DFT results

crystal  functional  Hirshfeld atomic charge on iridium in reactant 1 [e]  reacting Si–Si bond distance in reactant 2 [Å]  MBO(Si–Si) for the reacting bond in the second reactant  reaction-site Si charge in the second reactant from Hirshfeld population analysis [e]
gas-phase oxidative-addition pathway from IrCl3 + Si2H6 to Ir(SiH3)2Cl3  ωB97X-D3(BJ)  0.28  2.33  0.95  0.2